{"compound": "trigonal MoVS3Te", "space_group": "P3m1, No. 156", "method": "PBE+D3(BJ)", "remark": "doubtful: the average over energy may be far from the value at the Fermi level itself, and can even change the other way", "DOS near EF (about ±0.2 eV) [states/eV per atom]": 0.414, "spin polarisation in the vicinity of the Fermi level [%]": -48.64}
{"compound": "Ca6MnN5", "space_group": "P63/mcm", "system": "spins ferromagnetic", "method": "PBEsol", "V/N [A^3/atom]": 16.7}
{"compound": "Fe2Co2BC", "space_group": "Pm", "system": "+3% uniaxial strain along [100]", "method": "PET-OMat-S (machine-learned potential)", "V/N [A^3/atom]": 9.6}
{"compound": "WMo2Re2S10", "system": "two-dimensional structure, in-plane εxx = εyy = +3.6%", "method": "PBE", "ionization potential (IP) [eV]": 4.99}